| crystal | system | theory | remark | result |
|---|---|---|---|---|
| surface reaction COH* → CO* + H* on the Si-terminated PtSi(011) surface (axes b < a < c) | - | r2SCAN+rVV10//rev-vdW-DF2 | the same calculation in rev-vdW-DF2 missed its lab check; the surface itself rearranges | E_a from the adsorbed reactant 0.65 eV |
| N₂H₄(ads) → 2 NH₂(ads) on Rh(111) with 6.0 preadsorbed Cl atoms per nm² | slab cell with a surface area of 1.01 nm² | RPBE//rev-vdW-DF2 | the barrier may be too low, as DFT didn't follow the whole path | E_a from the adsorbed reactant 0.77 eV; reverse activation energy relative to the separately adsorbed products 1.36 eV; change in apparent activation energy relative to the clean surface, both measured from the gas phase 0.32 eV |
| reaction Rh(CH3C(O)CC(CH3)O)(acac)2* → Rh(acac)2* + CH3C(O)CC(CH3)O* on Al/Rh-terminated RhAl(110) | acac: acetylacetonate | optB88-vdW//rev-vdW-DF2 | the same calculation in rev-vdW-DF2 missed its lab check; the surface itself rearranges; close to its periodic image, so may depend on the cell's size; the barrier may be too low, as DFT didn't follow the whole path; the barrier may be far too high, as the path may not begin at the reactant's lowest pose; the saddle is mainly another motion than the bond's breaking | E_a from the adsorbed reactant 1.12 eV |
| C–H bond scission in adsorbed ethylcyclopentadienyl to give cyclo[C(CHCH₃)CHCHCHCH]* + H* on Ir(111) | - | r2SCAN+rVV10//rev-vdW-DF2 | the same calculation in rev-vdW-DF2 missed its lab check | E_a from the adsorbed reactant 0.35 eV |
| dissociation of adsorbed TiI into adsorbed Ti and adsorbed I on N/Ti-terminated TiN(100) | - | optB88-vdW//rev-vdW-DF2 | the same calculation in rev-vdW-DF2 missed its lab check; the top lies below the separated reactants or products | E_a from the adsorbed reactant 0.84 eV |
| the reaction CCHC(O)CCHC* → CCHC(C)O* + CHC* on Mo(110) | - | optB88-vdW//rev-vdW-DF2 | the same calculation in rev-vdW-DF2 missed its lab check | E_a from the adsorbed reactant 0.70 eV |
| reaction C2H2* → 2 CH* on Ni/Si-terminated NiSi(010) (axes b < a < c) | - | rev-vdW-DF2 | this method missed its lab check; the barrier may be too low, as DFT didn't follow the whole path | E_a from the adsorbed reactant 1.13 eV; transition-state energy relative to the gas-phase reactant -1.63 eV |
| the reaction CH2CHCH2* → CH2CHCH* + H* on Co(0001) | - | rev-vdW-DF2 | this method missed its lab check | E_a from the adsorbed reactant 0.50 eV |